Calculated properties

F at the Σ11 (332)[1-10] symmetric tilt grain boundary in bcc Mo, most stable interstitial site, one solute atom per 0.93 nm²
functional: DFT (r2SCAN)
remark: this method missed its lab check
solute binding energy relative to a substitutional site in bulk Mo, negative if bound: -2.44 eV